[DFT (r2SCAN)] LaCu3Pd4O12 (lanthanum copper palladium oxide) (#204): bulk modulus B = 208 GPa
[DFT (r2SCAN)] Hf5MoSi4 (hafnium molybdenum silicide) (#83): bulk modulus B = 165 GPa